Computed values

At the RPBE//rev-vdW-DF2 level, the reaction CH3CHCH* → CH3CCH* + H* on Al/Rh-terminated RhAl(110) (remark: not checked against measurements) shows a reaction energy (each species adsorbed separately) of -0.30 eV.